Calculated properties

[LC-ωPBE-D3(BJ)/SMD//B3LYP-D4] the aqueous cleavage of the Si-O bond of Si(OSiH3)F2-OSiH3 (a cluster model of SiO2) by acid hydrolysis with H3O⁺, 4 further explicit waters, etchant at 1 mol/L, associative path (remark: this method missed its lab check; probably too high, as the hydronium must stay beside the bond): ΔGRC relative to isolated reactants (T = 25 °C) = 31.1 kJ mol⁻¹, ΔG‡(TS1) vs. separated reactants (Si–O formation, 25 °C) = 64.1 kJ mol⁻¹, Gibbs free energy of the first intermediate (adduct) relative to the separated reactants at 25 °C = 53.4 kJ mol⁻¹, ΔG(TS2, 2 H transfers) vs. separated reactants at 25 °C = 61.0 kJ mol⁻¹, Gibbs energy ΔG of the 2nd intermediate (addition complex) relative to the infinitely separated reactants at 25 °C = 53.8 kJ mol⁻¹, G_rel of the 3rd TS (Si-O bond-breaking step, T = 25 °C, zero at isolated reactants) = 66.2 kJ mol⁻¹